Simulation summary

PBEsol+DMFT gives Co4 Ni2 Pd1 Pt1 (Cmmm, orthorhombic) (under 10 GPa) a largest lasting moment of a d shell in the paramagnet of 1.100 μB, a largest instantaneous moment of a d shell of 1.712 μB and a mass enhancement of the quasiparticles of 2.556.